r2SCAN gives YBiO3 [R-3] an ε(0) of 13.

HSE06 gives Y2HfO5 [C2/c] an ε(0) of 17.